{"compound": "15R-ZnS", "system": "[0001] axis strained uniaxially by +1.5%", "method": "hybrid DFT (HSE06)", "calculated band gap [eV]": 3.3, "experimental value": "unstrained ZnS (phase not stated): band gap = 3.6 eV (300 K)"}
{"compound": "Sc2Ru4GaIn", "space_group": "P4/mmm", "method": "hybrid DFT (HSE06)", "calculated band gap [eV]": 0.0}
{"compound": "Ca1 O2 Sr1", "space_group": "P-3m1", "method": "DFT (LDA)", "calculated band gap [eV]": 2.9}
{"compound": "Cd6 S2 Se5 Zn1", "space_group": "R3m", "system": "(0001) plane strained biaxially by -2.4%", "method": "hybrid DFT (HSE06)", "calculated band gap [eV]": 1.5}
{"compound": "Mo4 Sc1 W1", "space_group": "C2/m", "method": "DFT (PBEsol)", "calculated band gap [eV]": 0.0}
{"compound": "Al5 Ir1 Ti2", "space_group": "C2/m", "method": "r2SCAN+D3(BJ)-ATM", "calculated band gap [eV]": 0.0}
{"compound": "Si1 Ti1", "space_group": "Cmmm", "system": "[001] axis strained uniaxially by +0.5%", "method": "GW (G0W0@PBE)", "calculated band gap [eV]": 0.0, "experimental value": "unstrained Si1 Ti1 (Pnma): band gap = 0 eV (metallic, no gap)"}
{"compound": "Cd3 Hg2 S1 Se4", "space_group": "R3m", "system": "[0001] axis strained uniaxially by -1%", "method": "hybrid DFT (HSE06)", "calculated band gap [eV]": 0.6}
{"compound": "Co1 Cu4 Ni3", "space_group": "P-4m2", "method": "DFT (r2SCAN)", "calculated band gap [eV]": 0.0}
{"compound": "InGa4AlN6", "space_group": "Pmm2", "method": "hybrid DFT (HSE06)", "calculated band gap [eV]": 2.6}
{"compound": "Cd1 Ge1 In1 Te4 Tl1", "space_group": "I222", "method": "hybrid DFT (HSE06)", "calculated band gap [eV]": 0.5}
{"compound": "La1 Pd6 Zr1", "space_group": "P4/mmm", "system": "[100] axis strained uniaxially by -0.75%", "method": "WC", "calculated band gap [eV]": 0.0}